Calculated properties

When isopropoxodimethylaluminium adsorbed on a full inhibitor layer of bis(dimethylamino)dimethylsilane (bound by SiMe2(NMe2)2 + H* → SiC4H12N* + C2H7N; 2.1 per nm²), less one molecule per cell, on OH-terminated amorphous SiO2 (4.1 OH nm⁻²) (supercell area of 1.45 nm²) is calculated with r2SCAN+rVV10 (remark: not checked against measurements; one patch of a glass that a learned potential made; the reference layer relaxed to a lower form; the slab has a lower form), the molecular adsorption energy (negative if bound) is -1.62 eV.